First-principles data

r2SCAN+rVV10 + harmonic transition-state theory on rescaled r2SCAN geometries and vibrations run on Ni₂Si (Pnma, #62), Ar interstitial migration, Ar on the Si site with that atom kicked out in the ground state, along the fastest diffusion direction, [010] (remark: not checked against measurements; the whole cell distorts with the interstitial, so it may depend much on the cell's size; the small cell strains the interstitial, raising its energy; the small cell strains the saddle, raising its energy; one hop wasn't confirmed by a DFT saddle, so a barrier may be higher; a lower path may have been missed; most of the impurity would be trapped at vacancies, so a measured diffusivity would be lower; reaching this path from the most stable site may cost more) finished: base-10 logarithm of the diffusivity D (m²/s) at 100 °C = -18.4, base-10 logarithm of the diffusivity D (m²/s) at 400 °C = -13.4, base-10 logarithm of the diffusivity D (m²/s) at 800 °C = -11.1, activation energy for diffusion from the Arrhenius slope at 400 °C = 0.82 eV, log₁₀ of the diffusivity prefactor in m²/s at 400 °C = -7.3
RPBE run on Ar diffusion along the coincidence interface between Ru (0001) and the Ti-terminated (111) face of TiN, surface cell ratio 16:13, misorientation 13.9°, ε1 = 0.3% and ε2 = 0.3% in TiN (remark: the same calculation in r2SCAN missed its lab check; an idealized interface) finished: E_segr vs the solute in its ground-state site in bulk Ru (<0 = bound) = -1.75 eV
optB88-vdW on rev-vdW-DF2 geometries run on unmodified nickel (111), ordered monolayer of the phosphonic acid C6H7O3P (R-PO(OH)2 → RPO3H* + ½ H2, R = phenyl), 3.21 molecules per square nanometre, with 1 in the computational cell (remark: not checked against measurements; uncertain by about 0.2 μB) finished: change in spin moment of the ferromagnetic slab upon adsorption = 0.3 μB per molecule
r2SCAN+rVV10//rev-vdW-DF2 run on reaction Cu(cod)* → Cu(cyclo[CH2CH2CHCHCH2CHCHCH])* + H* on Al/Cu-terminated θ-CuAl2(101), cod: 1,5-cyclooctadiene (remark: the same calculation in rev-vdW-DF2 missed its lab check) finished: forward barrier Ea,fwd, referenced to the adsorbed reactant = 0.88 eV
LAK on r2SCAN geometries run on amorphous In-Ga mixed oxide with a molar In-to-Ga ratio of 1:2, In atom (bonded to 5 O at 2.07 to 2.40 Å), pristine, quenched model 7 (remark: such values missed their lab check, which had only other elements; a learned potential made the glass) finished: quadrupole coupling constant C_Q of ¹¹⁵In = -313 MHz
r2SCAN meta-GGA run on amorphous In-Ga-Zn oxide (In:Ga:Zn = 5:1:6), Ga atom (bonded to 4 O; 3.39 Å from the defect) at interstitial H (charge +1; as a hydroxyl; nearest metals In at 2.6 Å, In at 2.7 Å, In at 2.7 Å, Zn at 2.9 Å and Ga at 2.9 Å) (remark: such values missed their lab check; a learned potential made the glass; includes a lasting rearrangement of the glass) finished: ⁷¹Ga QCC (C_Q) = 10.6 MHz, asymmetry parameter η of the electric field gradient tensor = 0.52
rev-vdW-DF2//r2SCAN+rVV10 run on H-covered Ge(001)-2×1, reaction SnCl2(g) + H* → SnHCl2* (insertion in a surface bond) at a surface Ge atom, 2.56 nm² cell (remark: not checked against measurements) finished: adsorption energy before reaction, E(adsorbed) − E(separated) = -0.65 eV, product energy referenced to the separated reactants = -0.43 eV
DD-PBE0 on HSE06 geometries run on alpha-Al2O3 (R-3c), C on O's site next to Si on Al's site, charge +2, spin 1/2, about C1 symmetry, nucleus: Si with 5 O at 1.78 to 1.92 Å and 1 C at 1.87 Å, part of the defect, 1.87 Å from the atom with the most spin finished: atomic spin population (Voronoi partitioning) = -0.002 electrons
RPBE//r2SCAN+rVV10 run on H-covered GaN(0001) surface, reaction N2H4(g) + H* → N2H3* + H2(g) (exchange with a surface group; the molecule's H atom bonds to the surface group's H atom, and the rest of the molecule stays on the surface) at a surface Ga atom, fractional H surface coverage 0.75, slab supercell with 1.05 nm² surface area per side (remark: not checked against measurements) finished: activation energy from an intermediate = 1.52 eV, ΔETS with reactants at infinite separation as reference = 0.33 eV, Ea,rev (from an intermediate) = 1.07 eV
LAK on r2SCAN geometries run on amorphous In-Ga-Zn oxide (In:Ga:Zn = 1:3:6), O atom (bonded to 1 In and 3 Zn; 2.88 Å from the defect) at an O vacancy (charge +2; the missing O was bonded to 1 Ga and 3 Zn; nearest metals Ga at 2.0 Å, Zn at 2.1 Å, Zn at 2.7 Å, Zn at 2.8 Å and Ga at 3.4 Å) (remark: such values missed their lab check; a learned potential made the glass) finished: ¹⁷O quadrupolar coupling constant C_Q = -1.16 MHz
r2SCAN meta-GGA run on interstitial Fe in amorphous Si₃N₄, defect charge +1, EF at mid-gap, mean over cells (lowest-energy site in each) (remark: not checked against measurements; a learned potential made the glass; the guest binds to a flaw of the glass in some cells) finished: solution energy relative to bulk Fe = 1.60 eV, solution energy with a gas-phase Fe atom as reference = -3.02 eV
r2SCAN+rVV10 run on amorphous Si3N4 with 4.3 F and 4.3 NH per nm², etch step (*N)2(*NH)SiF + HF(g) → (*N)2SiF2···*NH2 (HF adding across the Si-N back bond (to *NH)), at the Si that starts bonded to F at 1.59, N at 1.69, N at 1.80 and N at 1.84 Å, 1.16 nm² cell (remark: one patch of a glass that a learned potential made; one site of one small amorphous model; the surface is metastable, as it has a lower form) finished: ΔE_ZPE, adsorbed reactant to TS = -0.06 eV, ΔE_ZPE of the transition state vs. separated reactants = 0.01 eV, zero-point vibrational energy (ZPVE) correction to the pre-reaction adsorption energy = 0.07 eV